DFT results

| compound | symmetry | system | theory | result |
|---|---|---|---|---|
| monoclinic Ti6N5 | C2/m | (010) surface plane, outermost layer half a layer of Ti2N, subsurface Ti2N2 | DFT-r2SCAN | outward shift δz of outer Ti atoms with respect to mid-slab -0.21 Å; outward shift δz of outer N atoms with respect to mid-slab -0.07 Å |
| cubic AlTiZr2 | Fm-3m | (111) surface plane, outermost layer half a layer of Ti, subsurface Zr | DFT-r2SCAN | outward shift δz of outer Ti atoms with respect to mid-slab -0.26 Å |
| trigonal Sn2CuPt | P-3m1 | (10-11) surface plane, outermost layer half a layer of Pt, subsurface Sn | DFT-r2SCAN | outward shift δz of outer Pt atoms with respect to mid-slab -0.34 Å |
| tetragonal Fe2LaSi2 | I4/mmm | (101) surface plane, outermost layer half a layer of La, subsurface Fe | DFT-r2SCAN | outward shift δz of outer La atoms with respect to mid-slab -0.22 Å |
| NASICON-type CaTi4P6O24 | - | (0001) surface plane, outermost layer Ti, subsurface 3 O | DFT-r2SCAN | outward shift δz of outer Ti atoms with respect to mid-slab -0.66 Å |
| monoclinic LiAsO3 | C2/c | (010) surface plane, outermost layer Li, subsurface half a layer of O and Li | DFT-r2SCAN | outward shift δz of outer Li atoms with respect to mid-slab -0.30 Å |
| triclinic BiTe2Br4 | P-1 | (01-1) surface plane, outermost layer 2 Br, subsurface TeBr2 | r²SCAN+rVV10 | outward shift δz of outer Br atoms with respect to mid-slab 0.01 Å |
| monoclinic V3Ba2O9 | P21 | (10-1) surface plane, outermost layer O (out of BaO), subsurface Ba (out of BaO) and O | DFT-r2SCAN | outward shift δz of outer O atoms with respect to mid-slab -0.05 Å |